S-decorated V_O near the interface between amorphous Al₂O₃ and the (-201) face of β-Ga₂O₃, depth 1.1 Å in β-Ga₂O₃ (from interface 1) / r2SCAN (remark: one site in one model; not checked against measurements) / passivation reaction energy (negative if exothermic) exchanging atoms with orthorhombic S8 (Fermi level at mid-gap of β-Ga2O3): 0.23 eV / passivation reaction energy (negative if exothermic) from H2S, releasing H2 (Fermi level at mid-gap of β-Ga2O3): 0.51 eV